Calculated properties

wurtzite-stannite Cu₂ZnSiSe₄, -1% isotropic strain within the (010) plane
functional: r2SCAN meta-GGA
strain energy per atom: 1.755 meV/atom
direction-averaged in-plane stress σip (positive for tension): -1.308 GPa

Li₂Ge₂Se₃ (C2/m, monoclinic)
functional: HSE06 hybrid DFT
atomic volume: 23.6 Å³/atom

Fe3MnCo2Ni6 (Pm)
functional: PET-OMat-S (machine-learned potential)
Hill-averaged shear modulus GH: 72.76 GPa
Hill Young's modulus EH: 191.0 GPa
polycrystalline Poisson's ratio ν (Hill average): 0.312
vL (polycrystal): 5.589 km s⁻¹
transverse sound velocity vt of the polycrystalline aggregate: 2.919 km s⁻¹
Debye temperature from elastic constants: 434.2 K

Cd₃BeS₂Te₂ (Pm, monoclinic), +0.75% isotropic strain within the (001) plane
functional: HSE06 hybrid DFT
atomic volume: 27.2 Å³/atom

C₁₆H₄Cl₄N₄ (P1̄, triclinic)
functional: r²SCAN+D3(BJ)-ATM
calculated band-gap energy: 1.74 eV

Rh₅Ni₂ (I4/mmm, tetragonal), 2 GPa
functional: optPBE-vdW
net magnetic moment μ: 0.00 μB/atom

Ga₄NP₂As (Pmm2, orthorhombic)
functional: r2SCAN meta-GGA
atomic volume: 18.3 Å³/atom

C₆H₂F₂N₂O (P2₁2₁2₁, orthorhombic)
functional: DFT-LDA
average electron effective mass: 4.13 m0

MgBe₃Ge₄P₈ (C2, monoclinic)
functional: HSE06 hybrid DFT
lattice constant a: 7.474 Å
unit-cell edge length b: 10.57 Å
c: 7.483 Å
ρ: 3.312 g/cm^3
mean nearest-neighbour distance: 2.228 Å
conventional unit cell angle β: 90.07 deg

Ca₃SnO₅ (I4/mcm, tetragonal)
functional: r2SCAN meta-GGA
E_f: -2.55 eV/atom

CaLaIrNi (Amm2)
functional: HSE06 hybrid DFT
calculated band-gap energy: 0.00 eV

ZrSnSi2O8 (I-4)
functional: DFT (PBEsol)
median optical excitation energy: 9.258 eV

BaAgSeF (P4/nmm, tetragonal)
functional: DFT (PBEsol)
hole conductivity effective mass (directional harmonic mean): 0.574 m0
Hill-averaged shear modulus GH: 25.71 GPa
Hill Young's modulus EH: 66.90 GPa
c11: 103.5 GPa
c12: 31.60 GPa

pyrochlore-type In₂Si₂O₇, under +5.4% shear between [001] and [110]
functional: r2SCAN meta-GGA
strain energy per atom: 7.782 meV/atom
shear stress τ: 4.854 GPa

MnN (I4/mmm, tetragonal), -2% isotropic strain within the (100) plane
functional: HSE06 hybrid DFT
calculated band-gap energy: 0.00 eV

tetragonal rutile VO₂, ↑↑ spin arrangement
functional: WC
remark: doubtful: differences from other cells or methods may come from unequal k-meshes, smearings or other settings
largest atomic spin magnetic moment: 0.801 Bohr magnetons